First-principles data

A H–B defect pair (H_i–B_Si) in α-quartz silica (charge +1, spin 1/2, about C1 symmetry, nucleus: O with 1 B at 1.41 Å and 1 Si at 1.65 Å, 2.24 Å from the atom with the most spin) was studied in PBEsol on HSE06 geometries (remark: HSE06, which gave the structure, may spread the hole too far), where its isotropic part of the ¹⁷O hyperfine tensor equals -10.7 MHz, its A_dip(¹⁷O) (A∥ = A_iso + 2A_dip) equals -42.6 MHz, its quadrupolar coupling constant χ of oxygen-17 equals 6.25 MHz and its integrated spin magnetization in the atom's Voronoi volume equals 0.266 electrons.
The reaction O-H* + Hf(OtBu)4 → O-Hf(OtBu)3* + tBuOH (Hf(OtBu)4 = tetrakis(tert-butoxo)hafnium) on amorphous WO3, OH coverage 4.1 nm⁻² (native WOx model) (supercell area of 1.46 nm²) was studied in optB88-vdW//r2SCAN+rVV10 (remark: not checked against measurements; one patch of a glass that a learned potential made), where its energy of the adsorbed products relative to the separated reactants equals -2.31 eV, its reaction energy between isolated reactants and isolated products equals -0.91 eV and its energy required to desorb the gaseous product equals 1.40 eV.
(Mg, O)-codoped GaN in the layered hexagonal structure (buckling fixed at zero, 2.08% cation and 2.08% anion substitution, respectively) (unstressed, disorder represented by a single Ga47MgN47O quasirandom cell) was studied in r2SCAN+rVV10, where its effective coordination number of gallium equals 3.5, its mean interatomic distance from Ga to its bonded neighbors equals 1.935 Å, its effective coordination number of magnesium equals 4.1, its mean interatomic distance from Mg to its bonded neighbors equals 2.050 Å, its effective coordination number of nitrogen equals 3.5 and its mean interatomic distance from N to its bonded neighbors equals 1.937 Å.
Within LAK on r2SCAN geometries, a Ga atom (bonded to 4 O; 3.66 Å from the defect) at an O vacancy holding two H (charge +2; as one H on metal and a hydroxyl; the missing O was bonded to 1 In and 3 Zn; nearest metals Zn at 1.7 Å, Zn at 2.2 Å, Zn at 2.2 Å, In at 2.5 Å and Zn at 3.0 Å) in amorphous In-Ga-Zn oxide (In:Ga:Zn = 2:1:3) (remark: such values missed their lab check; a learned potential made the glass; the sign means little, as η is near 1) is found to have a ⁷¹Ga quadrupole coupling C_Q (eQV_zz/h) of -7.9 MHz.
The reaction H* + H* → H2(g) (recombinative desorption) with one atom from each of two neighbouring top atoms that aren't dimerised (SiH-H and SiH-H) on H-covered Si(001)-2×1 (2.36 nm² cell) was studied in transition-state theory on RPBE//r2SCAN+rVV10 (remark: r2SCAN+rVV10 missed its lab check on barriers; a lower path may exist), where its log10 of the rate constant in s⁻¹ at 400 °C equals -5.2, its log10 of the rate constant in s⁻¹ at 600 °C equals -0.9, its log10 of the rate constant in s⁻¹ at 800 °C equals 1.8 and its log10 of the rate constant in s⁻¹ at 1000 °C equals 3.6.
Within TASK, TaB [Cmcm] (remark: not checked against measurements) is found to have a (ρ₀λ)_a, constant mean free path of 19.5 ×10⁻¹⁶ Ω m², a ρ₀λ product along b (constant mean free path approximation) of 13.1 ×10⁻¹⁶ Ω m², a ρ₀λ product along c (constant mean free path approximation) of 13.0 ×10⁻¹⁶ Ω m² and a product of bulk resistivity and electron mean free path, averaged over current directions, with constant mean free path of 14.7 ×10⁻¹⁶ Ω m².
Ni on C's site in C [Fd-3m] (charge -1, 3 unpaired electrons, no free-carrier scattering) was studied in r2SCAN + T-matrix and Boltzmann transport (remark: this method missed its lab check on dopants that give free carriers; leaves out scattering by the defect's spin or reorientation), where its defect density required to reduce the lattice thermal conductivity by 10% at 300 K equals 1.5e+18 per cm³ and its defect density required to reduce the lattice thermal conductivity by 50% at 300 K equals 2.4e+19 per cm³.
An O atom (bonded to 4 Zn; 3.27 Å from the defect) at an O vacancy (charge 0; the missing O was bonded to 4 Zn; nearest metals Zn at 1.7 Å, Zn at 1.9 Å, Zn at 2.1 Å, Zn at 2.8 Å and Zn at 2.9 Å) in non-crystalline In-Zn oxide of metal composition In:Zn = 1:5 was studied in LAK on r2SCAN geometries (remark: such values missed their lab check; a learned potential made the glass; it may ionize in a larger cell), where its NQCC C_Q for ¹⁷O equals 1.72 MHz.